First-principles data

We ran r²SCAN on a neutral Ge-site vacancy (VGe) in HfCuGeSi in P4/nmm, No. 129 (32-atom cell, from the pure elements) and found that its defect formation energy is 1.42 eV. We ran r²SCAN on a neutral N-site vacancy (VN) (site 4 of 6) in ZrTi4NbN6 in P3m1, No. 156 (48-atom cell, from the pure elements) (remark: doubtful: the cells may differ in a second way, such as a distortion that only some of them made, so their differences needn't come from the stated change) and found that its defect formation energy is 2.92 eV.